DFT results

Task: estimate the TASK on r2SCAN geometries result for α-Ga₂O₃ (R-3c) with Mo at 6.25% of the Ga positions and a dopant density of 2.6 × 10²¹ /cm³ (periodic dopants in charge state q = 0, undoped lattice parameters from r2SCAN, w/o SOC) (remark: not checked against measurements; other states lie between the host-like edges).
Answer: calculated doping-induced band gap change between the host-like band edges 0.280 eV

Task: estimate the LAK on r2SCAN geometries result for heavily tin-doped InAlP₂ (P-4m2) with 12.5% aluminum-site substitution (1.4×10²¹ cm⁻³) (ordered alloy, periodic dopants in charge state q = 0, undoped lattice parameters from r2SCAN, w/o SOC) (remark: not checked against measurements; other states lie between the host-like edges).
Answer: calculated doping-induced band gap change between the host-like band edges -0.025 eV